Simulation summary

At the HSE06 level, the (10-11) surface of Rb3V2Br9 in P63/mmc (ending in Br over Rb, from the bulk band edges) shows an E<sub>vac</sub> − E<sub>VBM</sub> of 6.52 eV.

According to r²SCAN, the orthorhombic SrCu<sub>4</sub>S<sub>3</sub>(1 0 0) surface in Cmcm, no. 63 (SrCu<sub>4</sub>S<sub>3</sub> termination above SrCu<sub>4</sub>S<sub>3</sub>, from the bulk band edges) has an E<sub>vac</sub> − E<sub>VBM</sub> of 4.20 eV.

According to r²SCAN, the tetragonal KNaGdNbO<sub>5</sub>(1 0 0) surface in P4/nmm, no. 129 (2 O termination above KNaGdNbO, from the bulk band edges) has an E<sub>vac</sub> − E<sub>VBM</sub> of 3.86 eV.

At the r2SCAN+rVV10 level, the triclinic C<sub>12</sub>H<sub>14</sub>O<sub>16</sub>Zn<sub>3</sub>(0 0 1) surface in P-1, no. 2 (HO termination above O, from the bulk band edges) shows an E<sub>vac</sub> − E<sub>VBM</sub> of 7.00 eV.

According to r²SCAN, the chalcopyrite ZnSiP<sub>2</sub>(1 1 0) surface (ZnSiP<sub>2</sub> termination above ZnSiP<sub>2</sub>, from the bulk band edges) has an E<sub>vac</sub> − E<sub>VBM</sub> of 5.62 eV.

At the r²SCAN level, the defect zinc-blende Si<sub>3</sub>P<sub>4</sub>(1 0 0) surface (2 P termination above 2 Si, from the bulk band edges) shows an E<sub>vac</sub> − E<sub>VBM</sub> of 5.76 eV.

According to HSE06, the triclinic AlVO<sub>3</sub>(0 0 1) surface in P-1, no. 2 (V termination above 3 O, from the bulk band edges) has an E<sub>vac</sub> − E<sub>VBM</sub> of 4.97 eV.

According to r2SCAN+rVV10, the tetragonal BaAg<sub>4</sub>Te<sub>3</sub>(1 0 2) surface in P4/mmm, no. 123 (Ag termination above AgTe, from the bulk band edges) has an E<sub>vac</sub> − E<sub>VBM</sub> of 4.48 eV.

At the HSE06 level, the monoclinic ordered SrSe<sub>0.2</sub>S<sub>0.8</sub>(1 0 1) surface in C2/m, no. 12 (Sr<sub>5</sub>SeS<sub>4</sub> termination above Sr<sub>5</sub>SeS<sub>4</sub>, from the bulk band edges) shows an E<sub>vac</sub> − E<sub>VBM</sub> of 5.09 eV.

At the r2SCAN+rVV10 level, the monoclinic TiSnO<sub>3</sub>(0 1 1) surface in P2<sub>1</sub>/m, no. 11 (Sn termination above O, from the bulk band edges) shows an E<sub>vac</sub> − E<sub>VBM</sub> of 5.57 eV.

According to HSE06, the (130) surface of K2GeAs2 in Ibam (ending in K over As and As, from the bulk band edges) has an E<sub>vac</sub> − E<sub>VBM</sub> of 2.86 eV.

At the HSE06 level, the (0001) surface of Y6IrO12 in R-3 (ending in 3 O over 3 O and 3 Y, from the bulk band edges) shows an E<sub>vac</sub> − E<sub>VBM</sub> of 7.00 eV.

At the r²SCAN level, the cubic ScRhZn<sub>4</sub>(1 0 0) surface in F-43m, no. 216 (Rh termination above 2 Zn, from the bulk band edges) shows an E<sub>vac</sub> − E<sub>VBM</sub> of 4.21 eV.

According to r2SCAN+rVV10, the monoclinic CsAg<sub>3</sub>Se<sub>2</sub>(0 0 1) surface in C2/m, no. 12 (Cs termination above Se, from the bulk band edges) has an E<sub>vac</sub> − E<sub>VBM</sub> of 2.50 eV.

At the r²SCAN level, the (110) surface of Ca2Ge7O16 in P-4b2 (ending in 4 O over 2 Ge, from the bulk band edges) shows an E<sub>vac</sub> − E<sub>VBM</sub> of 8.29 eV.

At the r2SCAN+rVV10 level, the orthorhombic BiSbSe<sub>3</sub>(1 0 3) surface in Pnma, no. 62 (Se (out of BiSbSe) termination above Sb, Se, Bi, Se and Se, from the bulk band edges) shows an E<sub>vac</sub> − E<sub>VBM</sub> of 5.41 eV.

According to r2SCAN+U, the (10-10) surface of majindeite (Mg<sub>2</sub>Mo<sub>3</sub>O<sub>8</sub>) (a half layer of O termination above O, from the bulk band edges) has an E<sub>vac</sub> − E<sub>VBM</sub> of 6.77 eV.

At the HSE06 level, the orthorhombic La<sub>2</sub>Cu<sub>2</sub>O<sub>5</sub>(0 1 0) surface in Pbam, no. 55 (O termination above La, from the bulk band edges) shows an E<sub>vac</sub> − E<sub>VBM</sub> of 5.51 eV.

According to r2SCAN+rVV10, the orthorhombic InSbS<sub>3</sub>(1 0 2) surface in Pnma, no. 62 (S termination above InSbS, from the bulk band edges) has an E<sub>vac</sub> − E<sub>VBM</sub> of 6.27 eV.

At the HSE06 level, the (10-10) surface of AgAsSeO6 in P312 (ending in Se over 2 O, from the bulk band edges) shows an E<sub>vac</sub> − E<sub>VBM</sub> of 7.39 eV.

According to HSE06, the monoclinic Cu<sub>2</sub>Ga<sub>2</sub>Te<sub>3</sub>S(1 1 -1) surface in C2, no. 5 (GaTe termination above Te, from the bulk band edges) has an E<sub>vac</sub> − E<sub>VBM</sub> of 5.37 eV.

According to r²SCAN, the monoclinic ZnBeSe<sub>2</sub>(0 1 0) surface in Cm, no. 8 (ZnBeSe<sub>2</sub> termination above ZnBeSe<sub>2</sub>, from the bulk band edges) has an E<sub>vac</sub> − E<sub>VBM</sub> of 5.94 eV.

At the r2SCAN+rVV10 level, the orthorhombic BaTb<sub>2</sub>S<sub>4</sub>(1 0 0) surface in Pnma, no. 62 (Ba termination above S, from the bulk band edges) (remark: 4f levels left out) shows an E<sub>vac</sub> − E<sub>VBM</sub> of 4.55 eV.

At the r²SCAN level, the monoclinic HfTeO<sub>5</sub>(1 1 0) surface in C2/c, no. 15 (O termination above O, O and Hf, from the bulk band edges) shows an E<sub>vac</sub> − E<sub>VBM</sub> of 7.77 eV.

At the r²SCAN level, the orthorhombic InSb(P<sub>2</sub>O<sub>7</sub>)<sub>2</sub>(0 0 1) surface in Pna2<sub>1</sub>, no. 33 (O termination above O and O, from the bulk band edges) shows an E<sub>vac</sub> − E<sub>VBM</sub> of 10.33 eV.

According to r²SCAN, the monoclinic CuTi<sub>2</sub>O<sub>5</sub>(5 1 0) surface in C2/c, no. 15 (2 O (out of Ti<sub>2</sub>O<sub>4</sub>) termination above O, Ti<sub>2</sub>O (out of Ti<sub>2</sub>O<sub>4</sub>) and Ti<sub>2</sub>O<sub>4</sub>, from the bulk band edges) has an E<sub>vac</sub> − E<sub>VBM</sub> of 6.77 eV.

According to r²SCAN, the orthorhombic AlTaO<sub>4</sub>(0 0 1) surface in Pbcn, no. 60 (2 O termination above AlTa, from the bulk band edges) has an E<sub>vac</sub> − E<sub>VBM</sub> of 8.12 eV.

At the r²SCAN level, the triclinic Ag<sub>2</sub>CdZn<sub>3</sub>Ga<sub>2</sub>S<sub>8</sub>(0 1 1) surface in P1, no. 1 (AgS termination above CdS, from the bulk band edges) shows an E<sub>vac</sub> − E<sub>VBM</sub> of 6.14 eV.

According to r²SCAN, the (111) surface of YSc5N6 in C2/m (ending in YScN2 over Sc2N2, from the bulk band edges) has an E<sub>vac</sub> − E<sub>VBM</sub> of 3.16 eV.

At the HSE06 level, the monoclinic Ca<sub>4</sub>GeN<sub>4</sub>(1 0 -1) surface in P2<sub>1</sub>/c, no. 14 (Ge termination above N, from the bulk band edges) shows an E<sub>vac</sub> − E<sub>VBM</sub> of 4.48 eV.

At the r2SCAN+U level, the (110) surface of SnVSbO6 in P42nm (ending in 3 O over Sn2V2Sb2O6, from the bulk band edges) shows an E<sub>vac</sub> − E<sub>VBM</sub> of 6.24 eV.

According to r²SCAN, the orthorhombic MgTa<sub>2</sub>N<sub>4</sub>(1 3 0) surface in Cmcm, no. 63 (N termination above Mg, from the bulk band edges) has an E<sub>vac</sub> − E<sub>VBM</sub> of 4.86 eV.